DFT results

At the r2SCAN level, the (100) surface of LaCu2GaGe (P4/nmm) (8.4 Å film) shows a mean distance to the nearest neighbour of 2.576 Å, a distance between the film's outermost nuclei of 6.459 Å and a shortest distance between two atoms of 2.390 Å.